Simulation summary

formula, case, method, remark, result
F on O's site in amorphous InGaZnO4 of low density (5.53 g/cm³), "at an O site originally bonded to Zn at 2.07 Å, In at 2.09 Å, In at 2.15 Å, Zn at 2.17 Å", HISS, a learned potential made the glass; not checked against measurements; one site in one model, "reaction energy for filling the oxygen vacancy with ½F2 (charge state 0 → +1, Fermi level at the CBM, negative if favorable) -4.25 eV; reaction energy for filling the oxygen vacancy with ½F2 (charge state +2 → +1, Fermi level at the CBM, negative if favorable) -5.27 eV"
N on O's site in amorphous In-Ga-Zn oxide (In:Ga:Zn = 1:3:2), "at an O site originally bonded to Ga at 1.85 Å, In at 2.06 Å, In at 2.12 Å, Zn at 2.47 Å", DD-PBE0, "a learned potential made the glass; not checked against measurements, and a related check on crystals missed; one site in one model", "reaction energy for filling the oxygen vacancy with ½N2 (charge state 0 → -1, Fermi level at the CBM, negative if favorable) -0.24 eV; reaction energy for filling the oxygen vacancy with ½N2 (charge state +2 → -1, Fermi level at the CBM, negative if favorable) -2.41 eV"
F_O in amorphous In-Ga-Zn-O (In:Ga:Zn = 2:1:2), mean over sites, HSE06 hybrid DFT, a learned potential made the glass; not checked against measurements; the sites that gave a value needn't be typical, "reaction energy for filling the oxygen vacancy with ½F2 (charge state 0 → +1, Fermi level at the CBM, negative if favorable) -4.46 eV"
Cl on O's site in amorphous In-Ga-Zn oxide (In:Ga:Zn = 1:1:4), "at an O site originally bonded to Ga at 1.85 Å, Ga at 1.85 Å, Zn at 1.92 Å", DD-PBE0, a learned potential made the glass; not checked against measurements; one site in one model, "reaction energy for filling the oxygen vacancy with ½Cl2 (charge state 0 → +1, Fermi level at the CBM, negative if favorable) -1.37 eV; reaction energy for filling the oxygen vacancy with ½Cl2 (charge state +2 → +1, Fermi level at the CBM, negative if favorable) -2.42 eV"
F dopant at the O site of amorphous In-Ga-O with cation ratio In:Ga = 1:2, "at an O site originally bonded to Ga at 1.88 Å, Ga at 1.91 Å, Ga at 1.95 Å", DD-PBE0, a learned potential made the glass; not checked against measurements; one site in one model, "reaction energy for filling the oxygen vacancy with ½F2 (charge state 0 → +1, Fermi level at the CBM, negative if favorable) -4.32 eV; reaction energy for filling the oxygen vacancy with ½F2 (charge state +2 → +1, Fermi level at the CBM, negative if favorable) -5.27 eV"
N_O in amorphous In-Ga-Zn-O (In:Ga:Zn = 1:4:1), "at an O site originally bonded to Ga at 1.83 Å, Ga at 1.92 Å, Ga at 2.15 Å", HISS, "a learned potential made the glass; not checked against measurements, and a related check on crystals missed; one site in one model", "reaction energy for filling the oxygen vacancy with ½N2 (charge state 0 → -1, Fermi level at the CBM, negative if favorable) -1.04 eV; reaction energy for filling the oxygen vacancy with ½N2 (charge state +2 → -1, Fermi level at the CBM, negative if favorable) -2.12 eV"